[r²SCAN with HSE06 band edges] wadsleyite (Mg2SiO4) in Imma, Al on Mg's site, site 8g at 0.25 0.63 0.25, in the growth that favours it most (remark: further charges may be stable): formation energy with Fermi level at valence band top (charge +1) = -3.54 eV
[r²SCAN with HSE06 band edges] InN, indium on the nitrogen site, in equilibrium with the phases into which the crystal would decompose (remark: further charges may be stable): formation energy with Fermi level at valence band top (charge +4) = 0.30 eV, formation energy with Fermi level at valence band top (charge +3) = 0.90 eV, formation energy with Fermi level at valence band top (charge +2) = 1.54 eV
[r²SCAN + spin-orbit coupling] CaEu(OH)₂Cl₂ in #156: magnetic anisotropy constant = 1.02 MJ/m³, magnetic anisotropy energy = 0.86 meV per magnetic atom, magnetic anisotropy field = 4.3 T, magnetic hardness parameter = 1.88, bound on the energy product = 72 kJ/m³
[r2SCAN meta-GGA] KAgCO₃ in #73, at 300 K: heat capacity weighted anharmonic linewidth percent of frequency = 3.3
[HSE06 + spin-orbit coupling] BiScS₃ in #161: undoped conductivity over relaxation time (900 K) = 0.00050 ×10¹⁸ per Ω m s
[r²SCAN + spin-orbit coupling] V₂Ni₄Pt₃ in #2: magnetic anisotropy constant = 0.88 MJ/m³, magnetic anisotropy energy = 0.31 meV per magnetic atom
[r²SCAN+U] WP3O9 in Cc, at 300 K: lattice thermal conductivity = 1.1 W/(m K), isotopically pure lattice thermal conductivity = 1.1 W/(m K), lattice thermal diffusivity = 0.57 mm²/s, heat capacity weighted anharmonic linewidth percent of frequency = 4.5
[r2SCAN meta-GGA] IrIn₃ in #62: field gradient Vzz (Ir) = 3.13 ×10²¹ V/m², field gradient's asymmetry (Ir) = 0.52, quadrupole coupling size (Ir) = 61.9 MHz, highest NQR line (Ir) = 32.3 MHz
[r2SCAN meta-GGA] BaIr₂In₈ in #12: field gradient Vzz (Ir) = -2.39 ×10²¹ V/m², field gradient's asymmetry (Ir) = 0.70
[r²SCAN+U] MgMnP₂O₇ in #5: rms displacement at 298 K (Mg, a) = 0.081 Å, rms displacement at 298 K (Mg, b) = 0.072 Å, rms displacement at 298 K (Mg, c) = 0.080 Å, rms displacement at 298 K (Mn, a) = 0.111 Å, rms displacement at 298 K (Mn, b) = 0.072 Å, rms displacement at 298 K (Mn, c) = 0.117 Å
[r²SCAN with hybrid band edges] a-Ti₀.₉B₀.₁O₁.₉₅ gate dielectric on 4H-SiC (remark: a learned potential made the glass; this method failed a lab check: barrier for electrons): electron barrier = -0.089 eV
[r²SCAN + spin-orbit coupling] RhPt3Cu in P21/m: orbital moments (spins along b, Rh) = 0.034 μB, orbital moments (spins along b, Cu) = -0.002 μB, orbital moments (spins along [0.02 0 1], Rh) = 0.033 μB, orbital moments (spins along [0.02 0 1], Cu) = 0.001 μB